Computed values

formula	symmetry	system	method	remark	result
reaction Rh(acac)(cod)* → Rh(cod)* + acac* on Rh(211) precovered with 7.9 O per nm²	-	1.78 nm² cell, acac: acetylacetonate, cod: 1,5-cyclooctadiene	r2SCAN+rVV10//rev-vdW-DF2	the same calculation in rev-vdW-DF2 missed its lab check on clean surfaces' barriers; any barrier to entering the layer is left out; only an estimate, as no saddle converged; the slab's lower magnetic state isn't used	transition-state energy relative to the gas-phase reactant -1.59 eV
gaseous TiCl3(Me-amd)⁻	-	doublet, anion of: trichloro(N,N'-dimethylacetamidinato)titanium	ωB97X-D3(BJ)	-	smallest titanium–chlorine internuclear separation (central atom to ligand) 2.308 Å; maximum centre-to-ligand Ti–Cl distance 2.372 Å; smallest titanium–nitrogen internuclear separation (central atom to ligand) 2.046 Å; maximum centre-to-ligand Ti–N distance 2.160 Å; smallest angle between two Ti–Cl bonds at the same Ti atom 97 degrees; largest angle subtended at Ti by two Cl atoms 121 degrees
cubic ordered Ga0.75Al0.25P	P-43m	cerium substitutional on aluminum, an ordered alloy	DD-RSH-CAM	not checked against measurements	only stable charge state q 0.00 e
interstitial H near the Ge(110)/GeO2 interface	-	1.8 Å into the amorphous GeO2 from interface 2, bonded to 1 O at charge +1, bonded to 1 O at charge -1	DFT-HSE06	one site in one model; a metastable level; the H stays a proton, with its electrons on the stack's own atoms; this method missed its lab check	trap energy E_T − E_V for the 0/-1 transition, referenced to the Ge valence band 0.56 eV; depth of the (0/-1) transition level below the Ge conduction band edge 0.11 eV; ε(0/-1) − E_VBM, a-GeO2 3.94 eV; E_C − E_t (0/-1, a-GeO2) 1.25 eV
amorphous Hf2Si2O5N2	-	one N2 molecule, at one cell's lowest site, centred 2.57 Å from the nearest atom of the undisturbed glass, closest contact N to O 2.50 Å	PBE0-D3(BJ) on r2SCAN+rVV10 geometries	not checked against measurements; a learned potential made the glass	solution energy (relative to the free gas, negative if bound) 0.99 eV
non-crystalline In-Ga oxide of metal composition In:Ga = 1:2	-	Ga atom (bonded to 4 O at 1.86 to 1.91 Å), defect-free, quenched sample 7	LAK on r2SCAN geometries	such values missed their lab check; a learned potential made the glass; the sign means little, as η is near 1	gallium-71 quadrupolar coupling C_Q 16.0 MHz
bare Ru(0001)	-	band of the O-C stretch of CH3 bonded to O (one mode per cell) at the reacting site before the step OMe* + H* → MeOH (earlier: MeOH dissociates at a bond to H), 1.0 nm² cell	r2SCAN+rVV10	such values missed their lab check in r2SCAN+rVV10	harmonic vibrational frequency 1012 cm-1; harmonic vibrational frequency upon H-to-D isotopic substitution 996 cm-1
InGaZnO4 (amorphous, low density, 5.53 g/cm³)	-	O atom (neighbours Ga at 1.91 Å (which has 4 O), Zn at 1.98 Å (4 O), Zn at 2.12 Å (4 O), Zn at 2.13 Å (5 O); 2.46 Å from the defect) at an O vacancy (charge +2; the missing O was bonded to 1 In, 1 Ga and 2 Zn; nearest metals Zn at 1.5 Å, Ga at 2.3 Å, In at 2.4 Å, Ga at 3.2 Å and Zn at 3.3 Å)	LAK with a full core hole on r2SCAN geometries	such values missed their lab check; a learned potential made the glass	chemical shift of the O K absorption edge onset vs. the same atom with the defect absent -0.22 eV; O K-edge absorption centroid shift relative to the same atom without the defect -0.63 eV
V_O+H complex in a-InGaO with In:Ga = 1:1	-	mean over sites	r2SCAN + transition-state theory	a learned potential made the glass; not checked against measurements; in r2SCAN it would probably ionise first at some sites	log10 k_hop(100 °C) in s⁻¹, minimum-E_a H migration between metal cations, defect charge +1 -6.8; log10 k_hop(250 °C) in s⁻¹, minimum-E_a H migration between metal cations, defect charge +1 -1.0
reaction Al(N(CH3)2)* + H* → Al* + HN(CH3)2* on Al-terminated Ni2Al3(10-11)	-	-	r2SCAN+rVV10//rev-vdW-DF2	the same calculation in rev-vdW-DF2 missed its lab check; the saddle is only one stage's, and another may be higher; DFT didn't follow the whole path	energy barrier measured from the isolated adsorbed reactants 1.69 eV
trimethylsilylated α-cristobalite SiO2(101) (2.4 OSiMe3/nm², 2.4 OH/nm²)	-	one impact of a neutral 25 eV Ar atom, incident along the normal, aimed at a point 0.1 Å from the highest Si atom, on a line that passes 0.87 Å from H 2.2 Å above the top and 1.28 Å from C 1.2 Å above the top, slab at 0 K, depths below the host's highest atom, negative above it	r2SCAN molecular dynamics	the total energy wasn't well conserved; one trajectory, not a mean	instantaneous slab kinetic energy (t = 40.6 fs) 7.82 eV; instantaneous slab kinetic energy (t = 46.2 fs) 11.67 eV; instantaneous slab kinetic energy (t = 96.6 fs) 8.99 eV; instantaneous slab kinetic energy (t = 142.1 fs) 8.54 eV; instantaneous slab kinetic energy (t = 164.7 fs) 7.51 eV; instantaneous slab kinetic energy (t = 210.4 fs) 7.97 eV
α-GaN	-	missing nitrogen atom complexed with a calcium substitutional on gallium, charge +1, spin 1/2, about Cs symmetry, nucleus: Ca with 3 N at 2.21 to 2.25 Å, part of the defect, 3.21 Å from the atom with the most spin	DFT-HSE06	-	⁴³Ca nuclear quadrupole coupling constant -3.11 MHz; asymmetry of the EFG tensor 0.08; ∫(ρ↑ − ρ↓) dV over the atom's Voronoi cell 0.133 electrons; PAW-sphere s spin population of the atom 0.018 electrons; local p-channel spin population (PAW-sphere projection) 0.009 electrons; d-projected spin magnetization within the atom's PAW sphere 0.019 electrons